Computed values

HSE06 gives MoCrAs2P2 in #8 a density of states within about 0.4 eV of the Fermi level of 0.149 states/eV per atom and an energy of mixing from MoCrAs4 and MoCrP4 in the Cm structure of 17.12 meV/atom. TM gives ZrPtNi4 in #216 a density of states within about 0.4 eV of the Fermi level of 1.067 states/eV per atom. HSE06 gives Fe3Al in Fm-3m a density of states within about 0.4 eV of the Fermi level of 0.527 states/eV per atom, a spin polarisation near the Fermi level of -57.41 % and a largest spin moment on one atom of 2.953 μB. As measured, it has an ordered moment of 1.46 μB (D03, for Fe, 298 K, A site, neutron diffraction). PBEsol predicts that a neutral In vacancy (next to 2 As and 2 Sb) in In2B2As3Sb in #8 (cell size N_atoms = 48) has a density of states within about 0.4 eV of the Fermi level of 0.105 states/eV per atom. HSE06 predicts that a neutral Sr vacancy (site 1 of 2) in Sr3Fe2GaO9 in #164 (cell size N_atoms = 45) has a density of states within about 0.4 eV of the Fermi level of 0.113 states/eV per atom, a spin polarisation near the Fermi level of 25.28 %, a net spin moment of the cell of 19 μB and a largest spin moment on one atom of 3.112 μB. LAK predicts that HfFeGe in P4/nmm (remark: doubtful: the average over energy may be far from the value at the Fermi level itself, and can even change the other way) has a density of states within about 0.4 eV of the Fermi level of 0.572 states/eV per atom. HSEsol predicts that neutral Sn on the Sb site in La4SnSb2 in #122 (cell size N_atoms = 28) has a density of states within about 0.4 eV of the Fermi level of 0.750 states/eV per atom. r2SCAN+SOC predicts that a neutral Ca vacancy in ordered Sr0.5Ca0.5Ga2 in #216 (cell size N_atoms = 48) (remark: doubtful) has a density of states within about 0.4 eV of the Fermi level of 0.497 states/eV per atom. rev-vdW-DF2 gives Au substituting for Si in 1T-SiTe2 in P-3m1 (5.56% Au) a density of states within about 0.4 eV of the Fermi level of 0.484 states/eV per atom. PBEsol gives a P atom occupying an As lattice site in Zr6FeAs2 in #189 (1-in-6 replacement) a density of states within about 0.4 eV of the Fermi level of 0.887 states/eV per atom. HSE06 predicts that a Mg atom occupying an In lattice site in L12 Ag3In (1-in-8 replacement) has a density of states within about 0.4 eV of the Fermi level of 0.258 states/eV per atom. PBEsol gives O substituting for N in MgTi4InN2 in P-6m2 (1 in 8) a density of states within about 0.4 eV of the Fermi level of 0.585 states/eV per atom. optB88-vdW predicts that Nb3B2 in #127 has a density of states within about 0.4 eV of the Fermi level of 0.322 states/eV per atom. PBEsol gives Mg substituting for Zn in Sc2RuZn2 in I4/mmm (1 in 10) a density of states within about 0.4 eV of the Fermi level of 0.402 states/eV per atom. r2SCAN predicts that MnPt2Ni5 in Pmmm has a density of states within about 0.4 eV of the Fermi level of 0.885 states/eV per atom, a spin polarisation near the Fermi level of -59.99 % and a largest spin moment on one atom of 3.848 μB. PBEsol predicts that HfTi2N4 in #63 has a density of states within about 0.4 eV of the Fermi level of 0.097 states/eV per atom. r2SCAN+rVV10 predicts that a Cd atom occupying a Ru lattice site (site 2 of 2) in Ru2Si in #62 (1-in-16 replacement) has a density of states within about 0.4 eV of the Fermi level of 0.702 states/eV per atom. r2SCAN gives Ti4Ir27Rh in #65 a density of states within about 0.4 eV of the Fermi level of 0.708 states/eV per atom. HSE06 gives Mg substituting for Pt in PtTe in R-3m (12.5% Mg) a density of states within about 0.4 eV of the Fermi level of 0.405 states/eV per atom. HISS predicts that a neutral Y vacancy in YTiIr2Al in #119 (cell size N_atoms = 25) has a density of states within about 0.4 eV of the Fermi level of 0.479 states/eV per atom. HISS predicts that Ca2Cu3ZnGa4 in P-4m2 has a density of states within about 0.4 eV of the Fermi level of 0.313 states/eV per atom. PBEsol gives a N atom occupying an O lattice site (site 2 of 6) in Sc3ZrO6 in #11 (1-in-24 replacement) a density of states within about 0.4 eV of the Fermi level of 0.073 states/eV per atom. r2SCAN gives a neutral Ta interstitial in TaNb4VC3 in P3m1 (36-atom cell) a density of states within about 0.4 eV of the Fermi level of 0.470 states/eV per atom. PBEsol predicts that YFe2AsP in #42 has a density of states within about 0.4 eV of the Fermi level of 0.553 states/eV per atom.